Calculated properties

HSE06 gives the (010) surface of AgCu6 (Immm) (7.0 Å film) (remark: doubtful) a density of states within about 0.2 eV of the Fermi energy of 0.246 states/eV per atom. r2SCAN gives Zn substituting for Ga in CdGa2O4 (P-42m) (1 in 8) a substitutional energy of 3.36 eV. r2SCAN gives a (100)-oriented surface of ScRu2P2 (I4/mmm, no. 139) (film thickness 6.0 Å) a density of states within about 0.2 eV of the Fermi energy of 0.587 states/eV per atom. HSE06 predicts that Nb4CoAg2 (Cmmm, no. 65) has a density of states within about 0.4 eV of the Fermi energy of 0.734 states/eV per atom, a G_VRH of 83.16 GPa, a Young's modulus (Voigt–Reuss–Hill average) of 216.0 GPa, a maximum phonon frequency at Γ (simulation cell) of 318.1 cm-1, a mixing energy relative to Nb4Co3 and Nb4Ag3 in the P6/mmm structure of 86.57 meV/atom and an isotropic Poisson ratio (VRH) of 0.299. r2SCAN+SOC gives a neutral Au vacancy (V_Au) in AuCu2InS4 (I-42m, no. 121) (32-site supercell) (remark: doubtful: the average over energy may be far from the value at the Fermi level itself, and can even change the other way) a density of states within about 0.4 eV of the Fermi energy of 0.629 states/eV per atom. PBEsol gives YSc2Pd4In (R-3m, no. 166) a density of states within about 0.2 eV of the Fermi energy of 0.551 states/eV per atom, a G_VRH of 34.09 GPa, a Young's modulus (Voigt–Reuss–Hill average) of 93.42 GPa, a c11 of 173.9 GPa, a c12 of 100.1 GPa and a c13 of 90.43 GPa. HSE06 gives the (010) surface of Ga4BNP4 (Cm) (7.2 Å film) a calculated bandgap energy of 1.81 eV. r2SCAN gives MgAgCl3 (P-31m, no. 162) an E_f of -1.51 eV/atom. HSE06 gives the (010) surface of Ba2CaS3 (Immm) (12.3 Å film) an ionization potential (IP) of 4.88 eV. PBEsol+DMFT predicts that a H atom occupying an O lattice site (H_O) (site 1 of 2) in Sr2MnAsO6 (I4/m, no. 87) (1 of 24 replaced) has a maximum PM-phase persistent d-shell moment of 4.566 μB and an instantaneous d-shell moment (maximum over sites) of 4.615 μB. r2SCAN gives MnVP2O8F2 (P-1, no. 2) a highest spin moment of any atom of 3.423 μB. HSE06 predicts that a (110)-oriented surface of Nb3Ru4Al (P4/mmm, no. 123) (film thickness 4.3 Å) has a WF of 4.52 eV. SevenNet-l3i5+D3(BJ) (machine-learned potential) predicts that a neutral O vacancy (V_O) (next to 1 Ge and 2 Si) in ordered Ge0.5Si0.5O2 (P-421m, no. 113) (vs. pure elements, 24 atoms/cell) has a formation enthalpy of 5.02 eV. r2SCAN+D3(BJ) predicts that a Cl atom occupying an O lattice site (Cl_O) (2-fold site) in CuSiO3 (Pmma, no. 51) (1 of 18 replaced) (remark: not the ground state) has a substitutional energy of 3.96 eV. LDA gives a (110)-oriented surface of Ba2AuP (Fm-3m, no. 225) (film thickness 13.8 Å) (remark: doubtful: it includes the strain energy of another functional's geometry) an E_surf of 0.63 J/m². HSE06 gives a (110)-oriented surface of Y2PtAg (P4/mmm, no. 123) (film thickness 9.9 Å) (remark: doubtful: it includes the strain energy of another functional's geometry) an E_surf of 1.01 J/m². PBEsol+DMFT predicts that Fe substituting for Sn in NbSnS2Se2 (P-3m1) (1 in 4) has a maximum PM-phase persistent d-shell moment of 1.684 μB and an instantaneous d-shell moment (maximum over sites) of 2.140 μB. mBEEF predicts that MgYPd5AsP (P4mm, no. 99) has a calculated bandgap energy of 0.00 eV. r2SCAN predicts that a Cd atom occupying a Hg lattice site (Cd_Hg) (site 5 of 5) in ordered HgSe0.2Te0.8 (Cm, no. 8) (1 of 15 replaced) has a unit-cell parameter a of 7.956 Å, a unit cell dimension b of 4.594 Å, a c of 18.94 Å, an average bond length at the dopant site (4 nearest neighbors) of 2.829 Å and an atomic volume change ΔΩ/Ω0 of -0.043 %. HSE06 gives a Rh atom occupying a Ni lattice site (Rh_Ni) in BaNiO2 (Cmcm, no. 63) (1 of 8 replaced) a calculated width of the largest electronic gap close to EF of 1.841 eV, a calculated energy of the lowest unoccupied state relative to the highest occupied state of 1.841 eV, a total magnetization of the cell of 1 μB and a highest spin moment of any atom of 0.562 μB. r2SCAN predicts that a neutral Ge vacancy (V_Ge) (site 3 of 3) in Nb2W2Ge3Si5 (Pmm2, no. 25) (vs. pure elements, 24 atoms/cell) has a formation enthalpy of 2.63 eV. HSE06 predicts that trigonal LiNbO3 has a calculated width of the largest electronic gap close to EF of 5.135 eV and a calculated energy of the lowest unoccupied state relative to the highest occupied state of 5.135 eV. Measurements on it find a band gap of 4.0 eV (trigonal). HISS predicts that Mg3YCu3 (P63/m, no. 176) has a density of states within about 0.4 eV of the Fermi energy of 0.361 states/eV per atom. r2SCAN+rVV10 predicts that Bi substituting for Te (site 3 of 3) in CdZn3SeTe3 (R3m) (1 in 12) has a substitutional energy of 2.06 eV. v2-sregTM gives Hf5Ta2C7 (P-1) a density of states within about 0.4 eV of the Fermi energy of 0.201 states/eV per atom. DSH predicts that a neutral Zr vacancy (V_Zr) in ordered Hf0.5Zr0.5O2 (I41md, no. 109) (48-site supercell) has a calculated energy of the lowest unoccupied state relative to the highest occupied state of 3.821 eV, a total magnetization of the cell of 4 μB and a highest spin moment of any atom of 0.878 μB. PET-MAD-S 1.6 (machine-learned potential) predicts that Ti3TaNb2GeSi2 (Amm2, no. 38) has an E_f of -0.67 eV/atom. PBEsol predicts that a neutral Pt-on-Au antisite in PtPd3Au2 (P4/mmm) (24-atom cell) has a density of states within about 0.4 eV of the Fermi energy of 1.187 states/eV per atom. r2SCAN gives a (100)-oriented surface of Pb4SnTe5 (Immm, no. 71) (film thickness 6.8 Å) a conduction band minimum below the vacuum level of 4.24 eV. r2SCAN gives a neutral H interstitial in Ti3AuAl2 (P4/mmm) (24-atom cell) a density of states within about 0.4 eV of the Fermi energy of 0.790 states/eV per atom. PET-OMat-S (machine-learned potential) gives Ir4Co8NiPt (C2, no. 5) a volume per atom of 12.3 Å3/atom. PET-OMat-S (machine-learned potential) predicts that RhPtNi2 (P4mm, no. 99) has a lowest zone-center optical phonon frequency (negative if imaginary) of 109.1 cm-1.